When the elementary step HCl* → Cl* + H* on the (111) surface of NiSi terminated by both Ni and Si, pre-covered with 6.9 Cl per nm² (1.16 nm² cell) is calculated with rev-vdW-DF2, the Cl–H distance in the transition state, breaking bond is 1.64 Å, the transition-state imaginary-mode wavenumber with immobile slab atoms, sign dropped is 879 cm^-1, the Bader charge on the adsorbate in the transition state (net) is -0.23 e and the zero-point energy correction to the forward activation energy is -0.11 eV.